formula & symmetry & system & theory & remark & formation enthalpy [eV] \\
\hline
Hf₂Nb₂VC₅ & R-3m & neutral vacant vanadium site (Va_V), 40-atom cell, chemical potentials of the pure elements & DFT-HSE06 & doubtful: it includes the strain energy of another functional's geometry & 5.2 \\